| Formula | Symmetry | Theory | Remark | top zone-centre optical mode [cm⁻¹] |
|---|---|---|---|---|
| V5Si | Cmmm | PET-MAD-S 1.6 (machine-learned potential) | without LO-TO splitting | 379 |
| Ga2Al2NP3 | P3m1 | PET-OMat-S (machine-learned potential) | without LO-TO splitting | 573 |
| Sc4Po3Te | Pm-3m | optB88-vdW | without LO-TO splitting | 181 |
| W5S8 | C2/m | PET-MAD-S 1.6 (machine-learned potential) | without LO-TO splitting | 431 |
| Cs2HfO3 | Cmcm | DFT-PBEsol | without LO-TO splitting | 696 |
| Cu6GaSb | Pmm2 | DFT-PBEsol | without LO-TO splitting | 232 |
| Lu2SbBi | R-3m | PET-OMat-S (machine-learned potential) | without LO-TO splitting | 126 |
| HfGeSi2O8 | P3 | PET-OMAD-S (machine-learned potential) | without LO-TO splitting | 1165 |
| Fe3AlN4 | R3m | MACE-MPA-0 (machine-learned potential) | without LO-TO splitting | 570 |
| GeSc2Se2Te2 | R-3m | DFT (LDA) | without LO-TO splitting | 261 |
| Na2NiH4 | I4/mmm | DFT-r2SCAN | without LO-TO splitting | 1502 |
| Ga2AlP2As | I4/mmm | GFN1-xTB (tight binding) | without LO-TO splitting | 242 |
| Ir4B | R-3m | PET-OMAD-S (machine-learned potential) | without LO-TO splitting | 716 |
| MgHf4InC2 | P-6m2 | PET-OMat-S (machine-learned potential) | without LO-TO splitting | 595 |
| ordered TiMnIrGa0.5Al0.5 | P-4m2 | PET-OMat-S (machine-learned potential) | without LO-TO splitting | 338 |
| Ru2CoNiAl4 | P4mm | DFT-PBEsol | without LO-TO splitting | 394 |
| Al2GeSe | I-42d | DFT-PBEsol | without LO-TO splitting | 387 |
| La5LuAs6 | C2/m | SevenNet-0 (machine-learned potential) | without LO-TO splitting | 160 |
| Ba2TlNbO6 | R-3 | MACE-MPA-0 (machine-learned potential) | without LO-TO splitting | 688 |
| AsGa3N4 | Pmm2 | PET-OMat-S (machine-learned potential) | without LO-TO splitting | 625 |
| CdTiWO6 | P-31c | PET-MAD-S 1.6 (machine-learned potential) | without LO-TO splitting | 801 |
| Cs2K2HgSb2 | R-3m | PET-MAD-S 1.6 (machine-learned potential) | without LO-TO splitting | 194 |
| Pd2Co3Pt2Ni | I-4m2 | EAM (force field) | without LO-TO splitting | 258 |
| IrAg7 | Fm-3m | SevenNet-l3i5 (machine-learned potential) | without LO-TO splitting | 157 |